K5CuO2Se [P4/mmm]; r²SCAN+rVV10; valence-band hole effective mass within the ab plane: 3.6 m_0; hole mass parallel to the c-axis: 19 m_0
KFeMo2O8 [P-3m1]; r²SCAN+U; valence-band hole effective mass within the ab plane: 3.9 m_0
Cs3NdTm2Se6 [C2/m]; r²SCAN+rVV10; m*h,a: 0.56 m_0; effective mass of holes in the b direction: 0.56 m_0; mh* (⊥ ab plane): 4.0 m_0
PbVF6 [P-1]; r²SCAN+U; mh* at 7° from [111]: 1.9 m_0; mh* (9° from a): 2.7 m_0; mh* at 11° from [01−1]: 25 m_0
C9H8INO2S [P-1]; r²SCAN+rVV10; mh* at 23° from [111]: 9.4 m_0; m* of holes at 31° from the normal to (100): 14 m_0; mh* at 7° from [11−1]: 41 m_0
KPuO3Cl [P21/m]; r2SCAN; effective mass of holes in the b direction: 5.8 m_0
KGa3 [I-4m2]; r2SCAN; valence-band hole effective mass within the ab plane: 0.17 m_0; hole mass parallel to the c-axis: 1.6 m_0
ordered Cs1.5Rb0.5TlF3 [C2/m]; r2SCAN; effective mass of holes in the b direction: 2.5 m_0; hole mass parallel to the c-axis: 8.9 m_0
K4ZrTe4 [P42/nmc]; r²SCAN+rVV10; valence-band hole effective mass within the ab plane: 2.1 m_0; hole mass parallel to the c-axis: 3.6 m_0
TaI2Cl2 [Immm]; r²SCAN+rVV10; m*h,a: 1.7 m_0; hole mass parallel to the c-axis: 33 m_0
CuScSnSeS2 [Cmcm]; r2SCAN; effective mass of holes in the b direction: 0.73 m_0; m*h,a: 0.78 m_0; hole mass parallel to the c-axis: 4.0 m_0
LaSF [P-6m2]; r2SCAN; valence-band hole effective mass within the ab plane: 1.5 m_0; hole mass parallel to the c-axis: 1.2 m_0
Cd2Mn3O8 [C2/m]; r²SCAN+U; m* of holes at 5° from the normal to (100): 2.2 m_0; effective mass of holes in the b direction: 3.1 m_0; hole effective mass at 5° from the c axis: 8.2 m_0
zircon-type YAsO4; r2SCAN; valence-band hole effective mass within the ab plane: 2.6 m_0; hole mass parallel to the c-axis: 6.5 m_0
tetragonal TlInTe2; r²SCAN+rVV10; valence-band hole effective mass within the ab plane: 0.31 m_0; hole mass parallel to the c-axis: 1.4 m_0
Ba2BiAlS5 [Pnma]; r²SCAN+rVV10; m*h,a: 1.6 m_0; effective mass of holes in the b direction: 5.4 m_0; hole mass parallel to the c-axis: 9.6 m_0
TeO2 [Pnma]; r²SCAN+rVV10; effective mass of holes in the b direction: 1.3 m_0; m*h,a: 2.9 m_0; hole mass parallel to the c-axis: 7.2 m_0
Ge2S5 [P-1]; r²SCAN+rVV10; mh* at 17° from [101]: 6.2 m_0; mh* at 11° from [11−1]: 21 m_0; mh* at 15° from [1−10]: 36 m_0
α-PbO2-type GeO2; r2SCAN; m*h,a: 0.92 m_0; hole mass parallel to the c-axis: 7.4 m_0; effective mass of holes in the b direction: 13 m_0
LiNpBe2H8 [P-3m1]; r2SCAN; valence-band hole effective mass within the ab plane: 26 m_0
Ca2YPaO6 [R3]; r2SCAN; valence-band hole effective mass within the ab plane: 2.3 m_0; hole mass parallel to the c-axis: 2.6 m_0
Ca2CdAsP [Cmc21]; r²SCAN+rVV10; m*h,a: 0.24 m_0; effective mass of holes in the b direction: 0.97 m_0; hole mass parallel to the c-axis: 1.6 m_0
Sr3FeN3 [Cmcm]; r2SCAN; m*h,a: 0.75 m_0; effective mass of holes in the b direction: 2.4 m_0; hole mass parallel to the c-axis: 39 m_0
C7H10CuF6NS2 [C2/c]; r²SCAN+rVV10; hole effective mass at 18 degrees from the direction perpendicular to the ab plane: 9.2 m_0; mh* (18° from a): 20 m_0; effective mass of holes in the b direction: 27 m_0